At the r2SCAN+SOC level, BaCaPbBi (Pmmm, no. 47) shows a formation energy per atom of -0.77 eV per atom.